Task: estimate the r²SCAN result for an O atom (bonded to 1 In and 3 Zn; 3.06 Å from the defect) at interstitial H (charge -1; as a hydroxyl; nearest metals Zn at 2.1 Å, Ga at 2.3 Å, Ga at 2.5 Å, In at 2.9 Å and In at 3.2 Å) in amorphous InGaZnO4 generated with a cooling rate of 270 K/ps (remark: not checked against measurements; a learned potential made the glass; metals trap two of the electrons, and in HSE06 such forms are almost never as stable as charge +1; includes a lasting rearrangement of the glass; without the cell's charged background, about 0.2 eV higher per unit of positive charge; with the core hole its sign may differ).
Answer: O 1s BE shift (initial state only) vs. mean O BE of the defect-free film -0.10 eV and defect-induced initial-state shift in the O 1s binding energy of the same atom 0.05 eV